We ran HSE06 + spin-orbit coupling on p-type carriers in tetragonal AlCuSe$_{4}$Sn (I-4) and found that its highest power factor over relaxation time (300 K) is 11 ×10¹⁰ W/(m K² s), its highest power factor over relaxation time (600 K) is 36 ×10¹⁰ W/(m K² s) and its highest power factor over relaxation time (900 K) is 59 ×10¹⁰ W/(m K² s).